Task: estimate the r²SCAN+U result for Nd$_2$Cu(SO$_4$)$_2$(TeO$_3$)$_2$ [P-1].
Answer: largest local spin moment inside an atomic sphere, neglecting 4f moments 0.72 Bohr magnetons

Q: What does r²SCAN+U give for Sr2PrCu2GaO7 [Ima2]?
A: The largest local spin moment inside an atomic sphere, neglecting 4f moments is 0.60 Bohr magnetons, the mean spin splitting ⟨ΔE$_s$⟩ of the filled bands (topmost 1 eV) is 0.007 eV, the average spin splitting in the lowest 1 eV of unoccupied states is 0.002 eV and the E(best non-AM order) − E(best AM order) is 0.0 meV per magnetic atom.

Q: What does DFT (r2SCAN) give for Ho$_3$Co$_2$Zn$_4$ [C2/m]?
A: The largest local spin moment inside an atomic sphere, neglecting 4f moments is 1.50 Bohr magnetons.

Q: What does DFT (r2SCAN) give for Pr$_2$Fe$_2$Si$_2$C [C2/m]?
A: The largest local spin moment inside an atomic sphere, neglecting 4f moments is 1.64 Bohr magnetons.

Task: estimate the DFT (r2SCAN) result for Pr2Mn3Sb4S12 [P-1].
Answer: largest local spin moment inside an atomic sphere, neglecting 4f moments 4.25 Bohr magnetons

Task: estimate the DFT (r2SCAN) result for NdMnSi$_2$ [Cmcm].
Answer: largest local spin moment inside an atomic sphere, neglecting 4f moments 3.24 Bohr magnetons

Task: estimate the DFT (r2SCAN) result for SmRu$_2$ [P6$_3$/mmc].
Answer: largest local spin moment inside an atomic sphere, neglecting 4f moments 0.40 Bohr magnetons

Q: What does r²SCAN+U give for double perovskite NaHoNiWO$_6$?
A: The largest local spin moment inside an atomic sphere, neglecting 4f moments is 1.70 Bohr magnetons and the E(best non-AM order) − E(best AM order) is -4.2 meV per magnetic atom.

Q: What does r²SCAN+U give for Ba2Nd2Cu2Ti2O11 [P4/mmm]?
A: The largest local spin moment inside an atomic sphere, neglecting 4f moments is 0.59 Bohr magnetons.

Q: What does r²SCAN+U give for TbNi(SO4)(OH)3 [Pnma]?
A: The largest local spin moment inside an atomic sphere, neglecting 4f moments is 1.71 Bohr magnetons, the mean spin splitting ⟨ΔE$_s$⟩ of the filled bands (topmost 1 eV) is 0.008 eV, the average spin splitting in the lowest 1 eV of unoccupied states is 0.005 eV and the E(best non-AM order) − E(best AM order) is 0.0 meV per magnetic atom.

Q: What does DFT (r2SCAN) give for TbFeSi [P4/nmm]?
A: The largest local spin moment inside an atomic sphere, neglecting 4f moments is 2.36 Bohr magnetons.

Q: What does r²SCAN+rVV10 give for Cs2Tb2NpSe6 [C2/m]?
A: The largest local spin moment inside an atomic sphere, neglecting 4f moments is 3.05 Bohr magnetons.

Task: estimate the DFT (r2SCAN) result for HoMnGe [Pnma].
Answer: largest local spin moment inside an atomic sphere, neglecting 4f moments 3.76 Bohr magnetons and E(best non-AM order) − E(best AM order) -20 meV per magnetic atom

Q: What does r²SCAN+rVV10 give for K$_2$Er$_2$NpSe$_6$ [C2/m]?
A: The largest local spin moment inside an atomic sphere, neglecting 4f moments is 3.05 Bohr magnetons.